DFT results

r2SCAN meta-GGA predicts that an extra N atom in amorphous MoN (mean over cells, at the most stable site) (remark: a learned potential made the glass) has a number of nearest neighbours of N of 5.